Simulation summary

| compound | method | remark | height of the Ta atom above the sheet's outer atomic plane (charge 0) [Å] | Bader charge of the Ta atom (charge 0) [e] | net spin moment (charge -1) [μB] | distance from the Ta atom to its nearest neighbour, Se (charge -1) [Å] | Bader charge of the Ta atom (charge -1) [e] |
|---|---|---|---|---|---|---|---|
| an adatom of Ta on free-standing monolayer 2H-WSe2 | DFT-HSE06 | the same atoms are lower as another defect; such sites, shapes and spins missed their lab check | 0.11 | 1.16 | 0.0 | 2.42 | 1.19 |